r2SCAN+SOC predicts that Ga2Sb4N3P3 in #156 has a density of states within about 0.4 eV of the Fermi energy of 0.349 states/eV per atom.
HSE06 gives Cu2FeAlO4 in #164 (ε_biax = +3% in the (10-10) plane) a highest spin moment of any atom of 1.033 μB.